Crystal; Symmetry; Theory; Remark; ΔEf [eV per atom]
LiIr₂AuO₆; R3, no. 146; LAK; doubtful: it includes the strain energy of another functional's geometry; -0.78
CsScS₂; R3̄m, no. 166; DFT-PBEsol; -; -1.75
CdPb₄Te₅; I4/mmm, no. 139; DFT-r2SCAN; -; -0.47
SrCoHgGa₂; P4/mmm, no. 123; DFT-r2SCAN; -; -0.26
CuBSeS; P4̄, no. 81; DFT-PBEsol; -; -0.27
Sc₄CP₂; I4/mmm, no. 139; OFR2; -; -1.05
Gd2Li2In; P4/mbm; DFT-r2SCAN; -; -0.21
Sc₆MoO₁₂; R3̄, no. 148; DFT-HSE06; -; -3.36
Y4SiO8; C2/m; DFT-PBEsol; -; -3.33
ZrSnS2Se2; C2/m; rVV10; -; -0.87
YZr₄TiGe₄; P4/m, no. 83; revTPSS; doubtful: it includes the strain energy of another functional's geometry; -0.87
BaHgSn; P6₃/mmc, no. 194; SevenNet-0 (machine-learned potential); -; -0.63
HgZnSSe; P3m1, no. 156; DFT-PBEsol; -; -0.42
KRuO₃; P2₁/c, no. 14; DFT-PBEsol; doubtful: the cell isn't fully relaxed; -1.24
TaW2S4Se2; P3m1; r2SCAN+D3(BJ); doubtful: it includes the strain energy of another functional's geometry; -0.92
GaB₅P₆; P3m1, no. 156; MS-B86bl; doubtful: it includes the strain energy of another functional's geometry; -0.31
GaAlAs₂; P6₃mc, no. 186; HSE06+D3(BJ); doubtful: it includes the strain energy of another functional's geometry; -0.21
Sr2SH2; P-3m1; PET-MAD-S 1.6 (machine-learned potential); -; -1.38
Pt₃Ni₅; I4̄m2, no. 119; DFT-PBEsol; -; -0.07
BaIr2Ga5; Immm; PET-OMAD-S (machine-learned potential); -; -0.48
La6HfNbBi10; P-31m; DFT-r2SCAN; -; -0.90
Ba5Sr3Ca2Zn2; Imm2; DFT-HSE06; doubtful: it includes the strain energy of another functional's geometry; -0.04
SrCa₃Zn₂N₂As₂; Pm, no. 6; DFT-r2SCAN; -; -1.05
LiScTaCoCu₂Al₃; Pm, no. 6; DFT-PBEsol; -; -0.23
Ti4CoAu; P4/mmm; LAK; doubtful: it includes the strain energy of another functional's geometry; -0.26
Mn₃SiTe₄; I4̄2m, no. 121; DFT-HSE06; "not the ground state; doubtful: it includes the strain energy of another functional's geometry"; -0.26
BaBF₅; Pmn2₁, no. 31; DFT-r2SCAN; -; -3.65
Ca₃Ag₂In; P4/mmm, no. 123; DFT-HSE06; -; -0.33
Nb₂Co₂GeGa; Pmc2₁, no. 26; DFT-r2SCAN; -; -0.35
Mg₆SiGe₃; Imma, no. 74; DFT-PBEsol; -; -0.15
Zr₄GaPbC₂; P6̄m2, no. 187; SevenNet-l3i5 (machine-learned potential); -; -0.72
Zr4GaSi; I422; DFT-r2SCAN; -; -0.69